Simulation summary

Calculations on a threefold-coordinated Si atom (O_3≡Si•) near the interface of SiO2 on Si(001) (model 3) (3.6 Å into the amorphous SiO2 from interface 2) with r2SCAN (remark: one site in one model; one charge is only metastable; the same calculation in HSE06 missed its lab check) yield a transition level above valence band of Si (+1/0) of -0.27 eV.